| formula | system | functional | remark | energy of the final configuration relative to an isolated uncharged passivated centre and one NH3 molecule in vacuum [eV] |
|---|---|---|---|---|
| Si DB backed by three O atoms near the Si0.75Ge0.25(110)/SiO2 interface, Si0.75Ge0.25 strained to Si | 4.3 Å into the amorphous SiO2 from interface 2, total charge 0, reaction: Si-H + NH3 → Si-NH2 + H2 | DFT (r2SCAN) | one path at one site in one model; an end point may not be fully relaxed; may include a change elsewhere in the stack; the path dips below its end; not checked against measurements | -0.03 |